Computed values

According to SCAN, hexagonal iron ditelluride [P6_3/mmc] (remark: doubtful: it includes the strain energy of another functional's geometry) has a formation energy of -0.02 eV per atom. When FeTe2 (ε, Pnnm) is measured, the formation enthalpy is -17.3 kcal/mol (298 K).

According to PBE, monoclinic ZrHf2SiO8 [P2] has a volume of 12.8 Å³ per atom.

According to r2SCAN, orthorhombic Mo2WSi6 [C222] has a bulk modulus of 227 GPa.

According to PBE, monoclinic Nb3Ga3N8 [Pm] (+2% biaxial strain parallel to (100), zero out-of-plane strain) has an energy relative to the unstrained cell of 9.256 meV/atom and a mean in-plane stress, positive in tension of 5.240 GPa.